CaFeSn (space group P4/nmm); DFT (LDA) (remark: doubtful: it relaxed to a cell whose proportions differ from the given one's by over 8%); density of states within about 0.2 eV of the Fermi level 0.820 states/eV per atom; largest spin moment on one atom 0.000 μB
tetragonal Ti2CuAl2 (space group I4mm, #107); DFT-HSE06; density of states within about 0.2 eV of the Fermi level 0.380 states/eV per atom
Nb2MoNi (space group Fm-3m); BEEF-vdW; density of states within about 0.2 eV of the Fermi level 1.217 states/eV per atom; mean Fermi velocity 3.179 10⁵ m/s; shear modulus (Hill average) 58.41 GPa; Young's modulus (Hill average) 159.3 GPa; elastic constant C11 247.3 GPa; elastic constant C12 168.0 GPa
monoclinic Mo4WAl (space group C2/m, #12), biaxially strained by +1% in the (001) plane; DFT-PBEsol; density of states within about 0.2 eV of the Fermi level 0.582 states/eV per atom; energy relative to the unstrained cell 4.185 meV/atom; mean in-plane stress, positive in tension 4.275 GPa
rhombohedral W2Ru5 (space group R-3m, #166), biaxially strained by +2.4% in the (0001) plane; vdW-DF2; density of states within about 0.2 eV of the Fermi level 1.174 states/eV per atom
tetragonal Hf5Ag3 (space group P4/mmm, #123); DFT-PBEsol; density of states within about 0.2 eV of the Fermi level 0.641 states/eV per atom
orthorhombic TiSe3 (titanium triselenide) (space group Cmcm, #63); DFT (LDA); density of states within about 0.2 eV of the Fermi level 0.176 states/eV per atom
hexagonal VGe2 (vanadium digermanide) (space group P6222, #180); WC; density of states within about 0.2 eV of the Fermi level 0.636 states/eV per atom
Au4SnSb (space group P4mm); DFT-HSE06; density of states within about 0.2 eV of the Fermi level 0.286 states/eV per atom
cubic Cd3In (space group Pm-3m, #221), biaxially strained by +2.4% in the (001) plane; rSCAN; density of states within about 0.2 eV of the Fermi level 0.347 states/eV per atom; mean Fermi velocity 14.02 10⁵ m/s; mean in-plane stress, positive in tension 1.924 GPa
CoCuAl2 (space group I4/mmm), +2% uniaxial strain along [110], other dimensions held; WC; density of states within about 0.2 eV of the Fermi level 0.490 states/eV per atom
orthorhombic TiHf2TaSi4 (space group Pmmm, #47), ε = +1.5% along [100], all other strain components zero; DFT-PBEsol; density of states within about 0.2 eV of the Fermi level 0.526 states/eV per atom; energy relative to the unstrained cell 2.652 meV/atom; uniaxial stress, positive in tension 3.664 GPa
monoclinic In3PSb2 (space group Cm, #8); mBEEF (remark: doubtful: the cells may differ in a second way, such as a distortion that only some of them made, so their differences needn't come from the stated change); density of states within about 0.2 eV of the Fermi level 0.319 states/eV per atom
TiRhCoCu (space group Pmmm); PBEsol+SOC; density of states within about 0.2 eV of the Fermi level 0.771 states/eV per atom; largest spin moment on one atom 0.682 μB; largest orbital moment on one atom, in size 0.059 μB
orthorhombic palladium monosilicide; DFT (LDA); density of states within about 0.2 eV of the Fermi level 0.248 states/eV per atom
trigonal MnN2Se2 (space group P-3m1, #164); vdW-DF-cx; density of states within about 0.2 eV of the Fermi level 0.247 states/eV per atom; spin polarisation near the Fermi level -45.27 %; largest spin moment on one atom 2.976 μB